Simulation summary

PET-MAD-S 1.6 (machine-learned potential) predicts that MoTa5C6 [P-3m1] has a minimum optical phonon frequency ω_min at the Γ point (imaginary modes negative) of 66.59 1/cm.

PBE gives Au4CeSi2 [Cmmm] (ε_biax = -3% in the (100) plane) (remark: doubtful) an average DOS within approximately ±0.2 eV of the Fermi level of 1.159 states/eV per atom, a spin polarisation of the electronic states near the Fermi level of 62.84 % and a strain energy per atom of 21.22 meV per atom.